Calculated properties

## monoclinic Ga2Ge2O7 in #10
a search for surface states (r2SCAN) results
computed energy depth to which empty surface states extend into the bandgap: 0.34 eV
computed extension of filled surface states into the gap from the valence band edge: 0.18 eV
computed part of the energy gap Eg taken up by surface states: 0.52 eV

## Ag2CdO4 in I41/amd
a search for surface states (r2SCAN) results
computed energy depth to which empty surface states extend into the bandgap: 0.00 eV
computed extension of filled surface states into the gap from the valence band edge: 0.20 eV
computed part of the energy gap Eg taken up by surface states: 0.20 eV

## TlSe-type TlInS2
a search for surface states (r2SCAN) results
computed energy depth to which empty surface states extend into the bandgap: 0.00 eV
computed extension of filled surface states into the gap from the valence band edge: 0.00 eV
computed part of the energy gap Eg taken up by surface states: 0.00 eV

## trigonal BaGe4O9 in #150
a search for surface states (r2SCAN) results
remark: a learned potential puts a cut that couldn't be used 0.35 J/m² lower
computed energy depth to which empty surface states extend into the bandgap: 0.06 eV
computed extension of filled surface states into the gap from the valence band edge: 1.36 eV